crystal & space group & case & experiment & method & remark & result \\
\hline
NaMgSb & P4/nmm & Cd substituting for Na, 25% Cd & - & TM & - & calculated E$_{gap}$ (HOMO-LUMO) 0.000 eV \\
Sc2FeCo3 & - & (10-10) film, about 8 Å thick (on the ordered crystal's own axes), with Zr for the outermost Sc & - & PBEsol & - & net spin moment 0.67 μ_B/atom \\
Nb2VAu2 & I4/mmm & neutral Nb-on-Au antisite, 25-atom cell & - & r²SCAN & - & mean radial displacement of the defect's first coordination shell (positive outward) -0.002 Å; maximum atomic displacement in the host lattice 0.086 Å \\
monoclinic GdP$_{5}$ & P2$_{1}$/m & (001) slab, film 5.2 angstroms in thickness & - & r²SCAN & doubtful: the cells may differ in a second way, such as a distortion that only some of them made, so their differences needn't come from the stated change & work function Φ 4.81 eV \\
orthorhombic Ga$_{2}$GePd$_{8}$ & Immm & (001) slab, film 11.4 angstroms in thickness & - & r2SCAN+SOC & - & work function Φ 4.79 eV \\
wurtzite BP & P63mc & Cl substituting for P, 1 in 36 & - & r²SCAN & - & substitution energy 4.96 eV \\
cubic AgBaSn & P2$_{1}$3 & (001) slab, film 14.5 angstroms in thickness & - & r²SCAN & - & density of states N(E) averaged over approximately E$_{F}$ ± 0.2 eV 0.557 states/eV per atom \\
trigonal CoPt & P-3m1 & (10-10) slab, film 6.9 angstroms in thickness & - & HSE06 & doubtful: it includes the strain energy of another functional's geometry & surface energy σ 1.72 J/m^2 \\
AgInSn & P2/m & - & - & MACE-MPA-0 (machine-learned potential) & - & Hill-averaged shear modulus G$_{H}$ 11.94 GPa; Young's modulus (Voigt–Reuss–Hill average) 32.85 GPa; Poisson's ratio (Hill) 0.375; polycrystalline longitudinal sound velocity 2.764 km s⁻¹; shear sound speed (polycrystalline) 1.235 km s⁻¹; θ$_{D}$^el 143.5 K \\
monoclinic O$_{4}$STe$_{3}$Zr$_{4}$ & Cm & - & - & r2SCAN+D3(BJ) & - & calculated band gap 0.00 eV \\
orthorhombic FPb$_{3}$Sr$_{5}$ & Fmmm & neutral V$_{\mathrm{Sr}}$ defect (4-fold site), 36-atom supercell, referenced to the pure elements & - & r²SCAN & - & formation enthalpy 2.40 eV \\
Sc2TaV5Ru8 & I4/mmm & - & - & PET-OMat-S (machine-learned potential) & - & formation energy -0.33 eV/atom \\
monoclinic CHf$_{3}$N$_{3}$Zr$_{3}$ & Cm & Bi$_{\mathrm{Hf}}$ defect (next to 3 N), 1 out of 9 & - & HSE06 & - & density of states N(E) averaged over approximately E$_{F}$ ± 0.4 eV 0.290 states/eV per atom \\
orthorhombic gallium tantalate & Pnc2 & neutral O$_{\mathrm{i}}$ defect, 24-atom supercell, referenced to the pure elements & - & MACE-MPA-0 (machine-learned potential) & - & formation enthalpy 1.94 eV \\
CrRuFeGe & R3m & neutral Ge vacancy, 32-atom cell & - & PBEsol & - & mean radial displacement of the defect's first coordination shell (positive outward) -0.048 Å; maximum atomic displacement in the host lattice 0.077 Å \\
monoclinic HfSe$_{3}$Sn & P2$_{1}$/m & two-dimensional (2D) nanosheet, 1L nanosheet & - & TASK & - & electron affinity (EA) 4.34 eV \\
beta-Ga2O3 & C2/m & - & band gap 4.8 eV & HSE06 & - & calculated max. energy gap near E$_{F}$ 4.172 eV; calculated E$_{gap}$ (HOMO-LUMO) 4.172 eV \\
tetragonal Mo$_{3}$Ta$_{5}$ & I4mm & Zr$_{\mathrm{Ta}}$ defect (site 1 of 4), 1 out of 20 & - & HSE06 & - & density of states N(E) averaged over approximately E$_{F}$ ± 0.4 eV 0.765 states/eV per atom \\
triclinic Ag$_{4}$Hg$_{3}$Se$_{9}$Sn$_{2}$ & P1 & In$_{\mathrm{Hg}}$ defect (site 1 of 3), 1 out of 6 & - & vdW-DF-C09 & doubtful: it includes the strain energy of another functional's geometry & substitution energy -0.67 eV \\
CaIr2Ge2 & I4/mmm & neutral Ge vacancy, 25-atom cell, from the pure elements & - & PET-OMAD-S (machine-learned potential) & - & formation enthalpy 2.87 eV \\
W4SnS10 & Cm & sheet, 1 layer & - & r2SCAN+D3(BJ) & - & formation energy -0.68 eV/atom \\
Sn2Ge5Si & Pm & - & - & LDA & - & density of states N(E) averaged over approximately E$_{F}$ ± 0.4 eV 0.090 states/eV per atom \\
tetragonal neptunium tetrachloride & I4$_{1}$/amd & (110) slab, film 17.4 angstroms in thickness & - & PBEsol & doubtful & work function Φ 6.32 eV \\
trigonal Cl$_{7}$Nb$_{3}$Te & P-3m1 & two-dimensional (2D) nanosheet, 1L nanosheet & - & PET-OMAD-S+D3(BJ) (machine-learned potential) & - & cleaving energy 0.43 J/m^2 \\
monoclinic NiPd$_{2}$Te$_{6}$ & C2/m & - & - & r²SCAN & - & volume 26.8 Å^3/atom \\
Mn5Si3-type Si$_{3}$Zr$_{5}$ & P6$_{3}$/mcm & Fe$_{\mathrm{Zr}}$ defect (8-fold site), 1 out of 20 & - & HSE06 & - & density of states N(E) averaged over approximately E$_{F}$ ± 0.4 eV 0.363 states/eV per atom; spin polarisation of the electronic states near the Fermi level -2.55 %; net spin magnetic moment per cell 4.129 μ_B; largest local magnetic moment (spin contribution) 3.269 μ_B \\
La4Zn3Bi8 & Fmm2 & - & - & LDA & - & calculated E$_{gap}$ (HOMO-LUMO) 0.000 eV \\
LaMn2Al2C & P4/mmm & neutral Mn vacancy, 24-atom cell & - & PBEsol & doubtful: the cell isn't fully relaxed & density of states N(E) averaged over approximately E$_{F}$ ± 0.4 eV 0.647 states/eV per atom; spin polarisation of the electronic states near the Fermi level -24.92 %; net spin magnetic moment per cell 6.433 μ_B; largest local magnetic moment (spin contribution) 1.748 μ_B \\
Ti5TaRu6 & Immm & - & - & HSE06 & doubtful: it includes the strain energy of another functional's geometry & formation energy -0.94 eV/atom \\
hexagonal GaNi$_{6}$Ta & P-6m2 & neutral O$_{\mathrm{i}}$ defect, calculated in a cell of 24 atoms & - & r²SCAN & - & density of states N(E) averaged over approximately E$_{F}$ ± 0.4 eV 0.549 states/eV per atom \\
rhombohedral OSiY & R-3m & (11-20) slab, film 3.8 angstroms in thickness & - & PBEsol & - & E$_{vac}$ − E$_{VBM}$ 3.64 eV \\
tavorite-type CoFLiO$_{4}$S & - & neutral H$_{\mathrm{i}}$ defect, 32-atom supercell, referenced to the pure elements & - & PBEsol & - & formation enthalpy 0.45 eV \\